Computed values

r²SCAN predicts that Y₂IrO₆ (P2₁/c) (for T = 600 K) has a median free path (heat carriers) of 14 nm, a median speed (heat carriers) of 2.4 km/s and a median lifetime (heat carriers) of 4.9 ps. r²SCAN predicts that BaY₂CuO₅ (Pnma) (for T = 600 K) has a lattice thermal conductivity of 2.3 W/(m K), an isotopically pure lattice thermal conductivity of 2.3 W/(m K), a lattice thermal conductivity in 100 nm grains of 1.9 W/(m K), a lattice thermal diffusivity of 0.78 mm²/s, an isochoric heat capacity of 2.88 MJ/(m³ K) and a heat capacity weighted anharmonic linewidth percent of frequency of 5.0. r2SCAN+rVV10 gives zinc-blende HgS a vibrational free energy (50 K) of 24 meV/atom, a vibrational free energy (100 K) of 15 meV/atom, a vibrational free energy (200 K) of -16 meV/atom, a vibrational free energy (298 K) of -58 meV/atom, a vibrational free energy (600 K) of -229 meV/atom and a vibrational free energy (1000 K) of -515 meV/atom. r2SCAN+U predicts that Rb₂NaMnO₄ (P2₁/m) (for T = 300 K) has a frequency below which heat is carried (50%) of 39 cm-1 and a frequency below which heat is carried (90%) of 247 cm-1. r²SCAN gives Ca₆PtO₈ (Fm3̄m) an electron Frohlich coupling of 2.43, an electron polaron binding of 154 meV, an electron polaron mass of 1.3 m_e, a hole Frohlich coupling of 4.77, a hole polaron binding of 313 meV and a mean longitudinal polar phonon of 61 meV. r2SCAN with spin–orbit coupling predicts that holes in Cs2PdI6 (Fm-3m) (remark: The undoped crystal's own electrons and holes change the coefficient by 10 μV/K or more up to 10²⁰ per cm³ at 300 K, up to 10²⁰ at 600 K and up to 10²¹ at 900 K, and the second set's often at heavier doping and lower temperature too. Those values, of which some even have their sign reversed, hang on the gap, and on giving electrons and holes the same relaxation time. r2SCAN usually makes a gap too narrow. HSE06 gives these bands a gap of 0.40 eV) has a Seebeck coefficient at 300 K (doping 1e+18 per cm³) of -82 μV/K, a Seebeck coefficient at 300 K (doping 1e+19 per cm³) of -36 μV/K, a Seebeck coefficient at 300 K (doping 1e+20 per cm³) of 169 μV/K and a Seebeck coefficient at 300 K (doping 1e+21 per cm³) of 96 μV/K. r2SCAN+U gives Sr(VO)₂(PO₄)₂ (Fdd2) a spontaneous polarisation of 20.0 μC/cm² and a switching barrier upper bound of 18.5 meV/atom. r2SCAN+rVV10 gives Ba3LaInS6 (R-3c) a rms displacement along one axis at 298 K (Ba) of 0.098 Å, a rms displacement along one axis at 298 K (La) of 0.089 Å, a rms displacement along one axis at 298 K (In) of 0.089 Å and a rms displacement along one axis at 298 K (S) of 0.099 Å. r2SCAN with spin–orbit coupling predicts that holes in cubic K₂Sn₂O₃ has a Seebeck coefficient at 300 K (doping 1e+18 per cm³) of 321 μV/K, a Seebeck coefficient at 300 K (doping 1e+19 per cm³) of 143 μV/K and a Seebeck coefficient at 300 K (doping 1e+20 per cm³) of 41 μV/K. HSE06 with spin–orbit coupling predicts that holes in stannite Cu₂MgSnS₄ has a Seebeck coefficient at 300 K (doping 1e+18 per cm³) of 600 μV/K, a Seebeck coefficient at 300 K (doping 1e+19 per cm³) of 403 μV/K, a Seebeck coefficient at 300 K (doping 1e+20 per cm³) of 218 μV/K and a Seebeck coefficient at 300 K (doping 1e+21 per cm³) of 75 μV/K. r2SCAN+rVV10 gives Sn2Te5 (C2/m) a volume of 35 Å³ per atom. r²SCAN predicts that BaAgB₉O₁₅ (R3c) has a rms displacement along one axis at 298 K (Ag) of 0.159 Å, a rms displacement along one axis at 298 K (Ba) of 0.114 Å, a rms displacement along one axis at 298 K (B) of 0.102 Å and a rms displacement along one axis at 298 K (O) of 0.119 Å. r²SCAN predicts that Ba₃Bi₂O₇ (I4/mmm) has a percent change of axes for 1 percent of volume (a) of 0.35 and a percent change of axes for 1 percent of volume (c) of 0.31. r²SCAN gives ZnBeGe₂N₄ (I4̄) (for T = 300 K) a frequency below which heat is carried in 100 nm grains (50%) of 127 cm-1 and a frequency below which heat is carried in 100 nm grains (90%) of 220 cm-1. r²SCAN predicts that CaCuMg₃₀O₃₂ (P4/mmm) (for T = 300 K) has a lattice thermal conductivity (a) of 25 W/(m K), a lattice thermal conductivity (b) of 25 W/(m K) and a lattice thermal conductivity (c) of 27 W/(m K). r2SCAN with spin–orbit coupling predicts that free carriers (electrons) in AgInSeS (Cc) (remark: The undoped crystal's own electrons and holes change the coefficient by 10 μV/K or more up to 10¹⁸ per cm³ at 900 K, and the second set's often at heavier doping and lower temperature too. Those values hang on the gap, and on giving electrons and holes the same relaxation time. r2SCAN usually makes a gap too narrow. HSE06 gives these bands a gap of 1.22 eV) has a Seebeck coefficient at 300 K (doping 1e+18 per cm³) of -214 μV/K, a Seebeck coefficient at 300 K (doping 1e+19 per cm³) of -74 μV/K and a Seebeck coefficient at 300 K (doping 1e+20 per cm³) of -23 μV/K.